VN(100) (Fm-3m) on Fe3Al(100) (Fm-3m) | r²SCAN+rVV10 | shortest distance across 1.88 Å
PtAlSbO6 in P42nm | r2SCAN | energy of formation -1.76 eV/atom
Cd6OS5 in P-4m2 | an estimate of the branch point (r²SCAN+rVV10) | height of the branch point above the valence-band top 1.53 eV
ScGe2(021) (Cmcm) on ZnS(110) (F-43m), coincidence cell 2 | r²SCAN+rVV10 | shortest distance across 2.31 Å | interface dipole 0.248 eV